Calculated properties

formula	space group	method	crystallographic density Dx [g cm⁻³]	formation energy with respect to competing phases [meV per atom]	D(EF) [per eV per atom]
Ta7Nb12N20	P-6m2	r2SCAN	10.53	67	0.14